CdMgTe<sub>2</sub> in No. 156, Sb<sub>Te</sub> defect (next to 3 Cd and 1 Mg), 1 in 18 by r2SCAN => highest spin magnetic moment among all atomic sites 0.193 Bohr magnetons
Ga<sub>2</sub>PAs in No. 160, Ga<sub>P</sub><sup>×</sup> defect (site 1 of 2), 32-atom cell by WC => highest spin magnetic moment among all atomic sites 0.000 Bohr magnetons
zircon VGdO<sub>4</sub> by PBE => highest spin magnetic moment among all atomic sites 6.829 Bohr magnetons
VHfO<sub>4</sub>, (010) slab, about 13 Å thick ({110} on the underlying tetragonal axes), with S for the outermost O by HSE06 => highest spin magnetic moment among all atomic sites 0.965 Bohr magnetons
perovskite MnRbF<sub>3</sub> by PBE => highest spin magnetic moment among all atomic sites 4.171 Bohr magnetons
RhLiF<sub>6</sub> in No. 148 by PBE => highest spin magnetic moment among all atomic sites 1.156 Bohr magnetons
MgCuO3 (0001) surface in R-3, slab thickness = 18.2 Å by PBE => highest spin magnetic moment among all atomic sites 0.586 Bohr magnetons
ReO3-type AlF<sub>3</sub>, V<sub>F</sub><sup>×</sup> defect, 32-atom cell by PBEsol => highest spin magnetic moment among all atomic sites 0.076 Bohr magnetons
CeLaO<sub>3</sub> in No. 156 by PBEsol => highest spin magnetic moment among all atomic sites 0.840 Bohr magnetons
1T-HfSe<sub>2</sub>, Sb<sub>Se</sub> defect, 1 in 18 by r²SCAN0 => highest spin magnetic moment among all atomic sites 0.246 Bohr magnetons
NiBr<sub>2</sub> in No. 166, two-dimensional structure, 1 layer by LDA => highest spin magnetic moment among all atomic sites 1.346 Bohr magnetons
In<sub>2</sub>AuCo in No. 65 by PBE (remark: doubtful) => highest spin magnetic moment among all atomic sites 1.164 Bohr magnetons